First-principles data

compound  symmetry  case  functional  remark  integrated spin magnetization in the atom's Voronoi volume [electrons]  spin-up minus spin-down s occupation in the atom's PAW sphere [electrons]  integrated p spin density inside the atomic PAW sphere [electrons]  d-projected spin magnetization within the atom's PAW sphere [electrons]
diamond cubic silicon  Fd-3m  point defect Be_Si, charge -1, spin 1/2, about C3v symmetry, nucleus: Si with 3 Si at 2.36 Å and 1 Be at 2.37 Å, with the most spin  HSE06  probably depends on the cell's size  0.208  0.014  0.089  0.001